TiVO3 in R-3, neutral V interstitial, 40-atom cell by GGA-PBE (remark: not the ground state) => maximum host-atom displacement Δr_max 0.271 angstrom
RbC2N3, thin (100)-oriented layer, roughly 9 angstroms thick by DFT-LDA => ionization potential 6.50 eV